formula	symmetry	system	theory	remark	result
Si adatom on the Si termination of C11b-MoSi2(101)	-	without reconstruction, thermodynamically most stable termination	RPBE + transition-state theory with r2SCAN vibrations	the same calculation in r2SCAN missed its lab check on pure metals' adatoms; this ideal face wouldn't be stable in equilibrium	log10 of the defect diffusivity perpendicular to [010] in cm²/s at 300 °C -6.5
WSi2	I4/mmm	W_Si–V_Si defect complex	PBEsol + transition-state theory with r2SCAN vibrations	the same calculation in r2SCAN missed its lab check on diffusion in compounds	log10 D_defect (cm²/s) at 300 °C, in-plane (⊥ c) -13.2